Formula & Theory & ΔG$_{seg}$ (bulk → GB) [eV] & Strongest segregation energy [eV] & Solute misfit volume [Å^3] \\
\hline
Cu host with Mg solute at T = 550 K & r2SCAN & -0.465 & -0.618 & 5.38 \\